Computed values

ZnSiSb$_{2}$ (R3m) by r²SCAN+D4 => shear modulus 23 GPa, Young's modulus 61 GPa